DFT results

crystal & system & theory & mean length of the stretching bonds [Å] \\
\hline
α-cristobalite SiO$_2$(101) slab bearing 4.9 single silanols (≡Si-OH) per square nanometer of surface & band of the O-H stretch of OH bonded to Hf (the highest in wavenumber of 3 such; one mode per cell) at the reacting site before the step Hf-O-H* + SiMe3(NMe2) → Hf-O-SiMe3* + HNMe2 (earlier: HfCl4 binds at O-H and loses Cl as HCl, then H2O replaces the grafted group's Cl with OH, releasing HCl (three times)), 1.6 nm² cell & rev-vdW-DF2 & 0.964 \\